monoclinic zirconium dioxide [P21/c], Nb_Zr-F_O, charge +1, spin 1/2, on the O site with 3 Zr at a mean 2.09 Å, about C1 symmetry, nucleus: Zr with 7 O at 2.05 to 2.29 Å, 3.37 Å from the atom with the most spin / PBEsol on HSE06 geometries (remark: not checked against measurements) / CQ(⁹¹Zr): -25.0 MHz